Computed values

compound	symmetry	theory	result
Ca2Pd4Ge3	Cmce	r2SCAN	nearest neighbours (Pd–Ge) 2.55 Å; nearest neighbours (Ca–Pd) 2.98 Å
La₂ScRh₄As₃	P-4m2, No. 115	r2SCAN	interband ε2 (3 eV) 15; interband ε2 (5 eV) 10
HfPdZn	Cmcm, No. 63	r2SCAN	mean Bader basin volume (Hf) 14.2 Å³; mean Bader basin volume (Pd) 21.6 Å³; mean Bader basin volume (Zn) 14.8 Å³
MnAlSi	I4mm	r2SCAN	electron mass (in the ab plane) 1.5 m_e; electron mass (along c) 0.94 m_e
K₃CeDy₃S₈	R-3m, No. 166	r2SCAN+rVV10	volume 27.2 Å³ per atom
Sn5O(PO4)6	R-3	r2SCAN shifted to the HSE06 gap	onset of direct absorption at 1 per μm 5.16 eV; calculated onset above band gap 0.45 eV; onset of direct absorption at 10 per μm 5.54 eV; direct absorption at 589 nm 0.00 per μm; efficiency of an ideal solar cell 0.5 μm thick by direct absorption 0.0 %
RbK₅Br₆	C2/m, No. 12	r2SCAN+rVV10 shifted to the HSE06 gap	onset of direct absorption at 1 per μm 5.65 eV; calculated onset above band gap 0.01 eV; onset of direct absorption at 10 per μm 6.40 eV; direct absorption at 589 nm 0.00 per μm; efficiency of an ideal solar cell 0.5 μm thick by direct absorption 0.0 %
C₁₂H₁₆Cl₂N₂Si	P-1, No. 2	r2SCAN+rVV10	mean electron mass 9.70 electron masses
ordered Ba₀.₅Sr₀.₅CuAs₂	Amm2, No. 38	r2SCAN	interband ε2 (0.5 eV) 29; interband ε2 (0.75 eV) 13; interband ε2 (1 eV) 8.6; interband ε2 (1.25 eV) 5.8; interband ε2 (1.5 eV) 6.2; interband ε2 (2 eV) 7.1
BaLaMgRuO₆	I-4, No. 82	r2SCAN	quadrupole coupling size (La) 58.5 MHz; highest NQR line (La) 12.5 MHz; field gradient Vzz (Mg) 0.158 ×10²¹ V/m²; field gradient's asymmetry (Mg) 0.02; quadrupole coupling size (Mg) 0.761 MHz; highest NQR line (Mg) 0.228 MHz
Cs3LaTm2Te6	C2/m	r2SCAN+rVV10 shifted to the HSE06 gap	refractive index at long wavelengths 2.45; electronic permittivity 5.98; refractive index at 589 nm 2.71; birefringence at long wavelengths 0.106; birefringence at 589 nm 0.192; onset of direct absorption at 1 per μm 2.77 eV
Y₂MoC₂	P4₂/mnm, No. 136	r2SCAN	permittivity at 633 nm (ε1) 1.3; permittivity at 633 nm (ε2) 15